Calculated properties

1. rock-salt SiC [No. 225]: PET-MAD-S 1.6 (machine-learned potential) energy relative to the R3m structure 796.5 meV/atom